rev-vdW-DF2 run on C2H4 on CH3C-precovered Rh(111) (6.0 CH3C/nm²), A = 1.01 nm² finished: shortest bond from adsorbate C to surface Rh = 2.19 Å, C-H bond length within the adsorbate = 1.09 Å, C-C bond length within the adsorbate = 1.41 Å